Computed values

Q: What does r2SCAN+D4 give for a neutral missing Ca atom (VCa) in rorisite (CaFCl) (supercell of 48 atoms)?
A: The net μ_spin per cell is 2 μB and the largest local spin magnetic moment μ_spin is 0.198 μB.

Q: What does LAK give for Se-site P (PSe) (next to 2 Hf and 1 Pt) in HfPtS2Se2 in Pm (1 in every 8 substituted) (remark: doubtful: it includes the strain energy of another functional's geometry)?
A: The ΔE_sub is 1.99 eV.

Q: What does PET-OMat-S (machine-learned potential) give for HfZr2NbTi4Si8 in Pmm2?
A: The average volume per atom is 16.2 A^3/atom.

Task: estimate the PBE result for the CaCdZn(010) surface in Ima2 (12.0 Å thin film).
Answer: surface energy γ 0.78 J m-2